{"formula": "MnIrSe4", "sg": "P2/m, no. 10", "xc": "r²SCAN+rVV10", "size of the spin moment per manganese atom with spin-orbit interaction included [μB]": 3.34}
{"formula": "MnPaPu2O8", "sg": "Cmm2, no. 35", "xc": "r²SCAN+U", "size of the spin moment per manganese atom with spin-orbit interaction included [μB]": 4.25, "total spin magnetic moment with spin-orbit coupling [μB per formula unit]": 11.68}
{"formula": "Mn3SeI7", "sg": "P3m1, no. 156", "xc": "r²SCAN+U+rVV10", "size of the spin moment per manganese atom with spin-orbit interaction included [μB]": 4.28, "size of the spin moment per selenium atom with spin-orbit interaction included [μB]": 0.35, "total spin magnetic moment with spin-orbit coupling [μB per formula unit]": 12.29}
{"formula": "Ti2TaIn", "sg": "P4/mmm, no. 123", "xc": "r2SCAN meta-GGA", "size of the spin moment per titanium atom with spin-orbit interaction included [μB]": 0.67}
{"formula": "K2CrPu3O12", "sg": "Cm", "xc": "r²SCAN+U", "size of the spin moment per chromium atom with spin-orbit interaction included [μB]": 2.25, "size of the spin moment per oxygen atom with spin-orbit interaction included [μB]": 0.11, "total spin magnetic moment with spin-orbit coupling [μB per formula unit]": 7.82}
{"formula": "NaPa2WO8", "sg": "Cmmm, no. 65", "xc": "r2SCAN meta-GGA", "size of the spin moment per tungsten atom with spin-orbit interaction included [μB]": 0.32, "total spin magnetic moment with spin-orbit coupling [μB per formula unit]": 0.89}
{"formula": "BiMn2OsO8", "sg": "Cmmm, no. 65", "xc": "r²SCAN+U", "size of the spin moment per manganese atom with spin-orbit interaction included [μB]": 3.50, "size of the spin moment per osmium atom with spin-orbit interaction included [μB]": 0.30}
{"formula": "EuTa6O16", "sg": "Amm2", "xc": "r2SCAN meta-GGA", "size of the spin moment per europium atom with spin-orbit interaction included [μB]": 6.60, "total spin magnetic moment with spin-orbit coupling [μB per formula unit]": 6.88}
{"formula": "Li3Ce2ThSe6", "sg": "C2/m", "xc": "r2SCAN meta-GGA", "size of the spin moment per cerium atom with spin-orbit interaction included [μB]": 1.07}
{"formula": "TlMoF4", "sg": "C2/c, no. 15", "xc": "r²SCAN+U", "size of the spin moment per molybdenum atom with spin-orbit interaction included [μB]": 1.71}
{"formula": "Rb4MnSbCl12", "sg": "P4/mmm, no. 123", "xc": "r²SCAN+U+rVV10", "size of the spin moment per manganese atom with spin-orbit interaction included [μB]": 3.76}
{"formula": "La2NpO6", "sg": "C2/m, no. 12", "xc": "r²SCAN+U", "size of the spin moment per neptunium atom with spin-orbit interaction included [μB]": 0.92, "total spin magnetic moment with spin-orbit coupling [μB per formula unit]": 0.95}